DFT results

Crystal	Space group	Method	Result
Cu4Zn3	I4/mmm	r2SCAN	wavelength of the reflectance dip 440 nm; reflectance at the dip minimum 36 %
Pd3Bi2Se2	C2/m	r2SCAN	N(EF) 0.28 per eV per atom
La3Fe2Si2N3	I4/mmm	r2SCAN	5d-projected local density of states at the Fermi level per eV per lanthanum atom 0.24; 4f-projected local density of states at the Fermi level per eV per lanthanum atom 0.037; 3d-projected local density of states at the Fermi level per eV per iron atom 0.46; 3p-projected local density of states at the Fermi level per eV per silicon atom 0.20; 2p-projected local density of states at the Fermi level per eV per nitrogen atom 0.052
Ca5RhPd4	P4/mmm	r2SCAN	⟨q_Bader⟩(Ca) 1.32 e; ⟨q_Bader⟩(Rh) -1.38 e; ⟨q_Bader⟩(Pd) -1.30 e